DFT results

KCO (I4/mmm) by HSE06 -> calculated bandgap 3.61 eV
HgAs2O6 (P-31m) by DD-r²SCANH with spin-orbit coupling -> calculated bandgap 3.42 eV
corundum-type V2O3 (R-3c) by HSE06 -> calculated bandgap 1.59 eV [experimental value: V2O3 (phase not stated): band gap = 0.66 eV (low-temperature insulating phase)]
InSn2Br5 (I4/mcm) by DD-RSH-CAM with spin-orbit coupling -> calculated bandgap 3.09 eV
Li2OsO4 (C2/m) by r²SCAN -> calculated bandgap 0.51 eV
LiBa(CO3)F (P-6c2) by HSE06+D3 -> calculated bandgap 6.30 eV
Ba2TiSnO6 (Fm-3m) by r²SCANh -> calculated bandgap 4.36 eV
CsPbSb (Cmc21) by HSE06 -> calculated bandgap 0.61 eV
AgC2O2 (C2/m) by DD-r²SCANH with spin-orbit coupling -> calculated bandgap 3.71 eV
LuPaO4 (I41/amd) by DD-r²SCANH with spin-orbit coupling -> calculated bandgap 4.75 eV
Li3AlICl5 (R3) by r²SCAN+rVV10 -> calculated bandgap 4.89 eV
Na5LaW4O16 (I41/a) by HSE06 -> calculated bandgap 5.85 eV
TlSe3Cl (P2) by evGW0 -> calculated bandgap 2.61 eV
rhombohedral double perovskite Pb2ScTaO6 by HSE06 -> calculated bandgap 4.08 eV
ThGeTe4 (Cmc21) by HSE06+D3 -> calculated bandgap 1.09 eV
CsF3 (I4/mcm) by HSE06 -> calculated bandgap 4.45 eV
Ca3CrN4 (P-421c) by r²SCAN -> calculated bandgap 1.45 eV
MoPd4Pt4 (I4/mmm) by r²SCAN -> calculated bandgap 0.00 eV
Bi2Br3Cl3 (P-3) by HSE06 -> calculated bandgap 4.03 eV
Cs2LiNbO4 (Cmc21) by r²SCAN+rVV10 -> calculated bandgap 4.99 eV
Zn3F7 (Pmmm) by GGA-PBEsol -> calculated bandgap 0.00 eV
matlockite-type CaHCl by G0W0 with spin-orbit coupling -> calculated bandgap 6.40 eV
LiAlF4 (Cmc21) by HSE06 -> calculated bandgap 9.66 eV
ScRu2Si2 (Pbcm) by GGA-PBEsol -> calculated bandgap 0.00 eV